DFT results

We ran HSE06 on the (01-12) surface of rhombohedral magnesium sulfide (MgS) (R3m, rhombohedral) (terminated by half a plane of S over Mg, S and Mg, from the bulk band edges) and found that its ionization potential (IP) is 7.1 eV.
When the tetragonal Sr2SeS (001) surface (P4/mmm, tetragonal) (terminated by SrS over SrSe, from the bulk band edges) is calculated with r2SCAN+rVV10, the ionization potential (IP) is 4.6 eV.
When N on S's site in CuPt2S4 (P2/m) (site 4o at 0.28 0.27 0.23, in the growth that favours it most) is calculated with r2SCAN with HSE06 band edges, the formation energy with the Fermi level at midgap is 3.77 eV.
When the orthorhombic Ba2HgS3 (100) surface (Pnma, orthorhombic) (terminated by Ba over S) is calculated with r2SCAN+rVV10, the change in distance of the outermost Ba atoms from the slab midplane on relaxation is -0.40 angstrom.
When interstitial fluorine next to a magnesium-on-zirconium substitution in monoclinic zirconia (P21/c, monoclinic) is calculated with HSE06 (remark: Mg_Zr–F_i(-1) can rearrange into a lower defect; Mg_Zr–F_i can rearrange into a lower defect; F_i can rearrange into a lower defect), the pair binding energy (Mg_Zr^{×} + F_i′ → (Mg_Zr-F_i)′, positive = bound) is 1.51 eV.
When a neutral nitrogen vacancy in orthorhombic Ca2AuN (Cmcm, orthorhombic) (N-rich) is calculated with r²SCAN, the defect formation energy without geometry optimisation is 2.39 eV.
When the tetragonal MgSnP2 (101) surface (I-42d, tetragonal) (terminated by half a plane of P over Mg, P and Sn) is calculated with r²SCAN, the energy of filled surface states above the top of the valence band is 0.16 eV, the energy of the lowest unoccupied surface state below the CBM is 0.43 eV and the azimuthally averaged tensile surface stress is 2.1 N/m.
We ran r2SCAN with HSE06 band edges on Sb vacancy in Mg2InSbN4 (Pmn21) (remark: further charges may be stable) and found that its number of unpaired electrons in the +3 charge state is 0.00, its number of unpaired electrons in the +2 charge state is 1, its number of unpaired electrons in the +1 charge state is 0.00 and its number of unpaired electrons in the 0 charge state is 1.